DFT results

Task: estimate the ωB97M-V/SMD//B3LYP-D4 result for the aqueous oxidation of the Si-Ge bond of SiH(OH)2-GeH3 (a cluster model of SiGe) by H2SO5 (3 further explicit waters, etchant at 1 mol/L, its parts already together, multistep oxidation) (remark: this method missed its lab check; in ωB97M-V/SMD it lies below a neighboring minimum, so is no barrier from that side).
Answer: Gibbs free energy of the second transition state (H transfer) relative to the separated reactants at 25 °C 40.1 kJ/mol

Q: What does ωB97M-V/C-PCM//B3LYP-D4 give for the attack of OH⁻, accompanied by N(CH3)4⁺, that cleaves the Si–Ge bond of SiH(GeH3)2-GeH3 (a molecular model of SiGe) in water (3 extra explicit H2O, [preassociated etchant] = 1 M, associative mechanism) (remark: this method missed its lab check; no saddle was found, so a constrained structure stands in for it)?
A: The ΔG_TS2 relative to the free reactants (Si-Ge breaking, T = 25 °C) is 21.1 kJ/mol.